The etch step (*O)3SiF + HF(g) + iPrOH(g) → (*O)2SiF2 + *OH + CH3(CH(CH3)(OH))(g) (HF breaking the Si-O back bond, with iPrOH as the proton's relay) on hydroxylated α-cristobalite SiO2(101) (4.9 OH/nm², single silanols) (supercell cross-section 1.63 nm²) was studied in HSE06-D3(BJ)//r²SCAN+rVV10 (remark: not checked against measurements; a better way to the gas may need less), where its desorption energy of the gas-phase product equals 0.73 eV.